Simulation summary

When gaseous TaCl3(OiPr) (name: trichloro(isopropoxo)tantalum) is calculated with ωB97X-D3(BJ), the Hirshfeld charge q(Ta) is 0.58 e, the Hirshfeld charge on each Cl atom is -0.18 e, the OiPr Hirshfeld charge is -0.04 e, the spin population (Hirshfeld) of the tantalum atom is 0.79, the Hirshfeld spin population per Cl atom is 0.05 and the spin population on the O-i-Pr fragment from Hirshfeld analysis is 0.04.
We ran ωB97X-D3(BJ) on gaseous Ta(NMe2)3⁺ (doublet, cation of: tris(dimethylamido)tantalum) and found that its Hirshfeld charge q(Ta) is 0.69 e, its charge per NMe2 ligand (Hirshfeld) is 0.10 e, its spin population (Hirshfeld) of the tantalum atom is 0.96 and its net Hirshfeld spin per N(CH3)2 fragment is 0.01.
We ran ωB97X-D3(BJ) on gaseous Ta(OEt)3 (name: triethoxotantalum) and found that its Hirshfeld charge q(Ta) is 0.37 e and its Hirshfeld charge on each ethoxo ligand is -0.12 e.
We ran ωB97X-D3(BJ) on gaseous TaCl(OEt)⁺ (triplet, cation of: chloro(ethoxo)tantalum) (remark: a ground state's spin is unsure) and found that its Hirshfeld charge q(Ta) is 0.92 e, its Hirshfeld charge q(Cl) is -0.03 e, its Hirshfeld charge on the ethoxy ligand is 0.11 e, its spin population (Hirshfeld) of the tantalum atom is 1.93, its spin population (Hirshfeld) of the chlorine atom is 0.05 and its ethoxy group spin population (Hirshfeld) is 0.02.
We ran ωB97X-D3(BJ) on gaseous Ta(NtBu)Cl3 (name: (tert-butylimido)trichlorotantalum) and found that its Hirshfeld charge q(Ta) is 0.61 e, its Hirshfeld charge of the tert-butylimido group is -0.15 e and its Hirshfeld charge on each Cl atom is -0.15 e.
We ran ωB97X-D3(BJ) on gaseous TaCl3I⁺ (singlet, cation of: trichloroiodotantalum) and found that its Hirshfeld charge q(Ta) is 0.66 e, its Hirshfeld charge on each Cl atom is 0.04 e and its Hirshfeld charge q(I) is 0.21 e.
We ran ωB97X-D3(BJ) on gaseous TaMeCl3 (name: trichloro(methyl)tantalum) and found that its Hirshfeld charge q(Ta) is 0.57 e, its Hirshfeld charge of the methyl ligand is -0.12 e, its Hirshfeld charge on each Cl atom is -0.14 e, its spin population (Hirshfeld) of the tantalum atom is 0.80, its Hirshfeld spin population of the methyl group is 0.04 and its Hirshfeld spin population per Cl atom is 0.04.
When gaseous TaF4Cl (name: chlorotetrafluorotantalum) is calculated with ωB97X-D3(BJ), the Hirshfeld charge q(Ta) is 0.93 e, the lowest net atomic charge on F from Hirshfeld population analysis is -0.23 e, the highest q$_{Hirshfeld}$ among the F atoms is -0.19 e and the Hirshfeld charge q(Cl) is -0.09 e.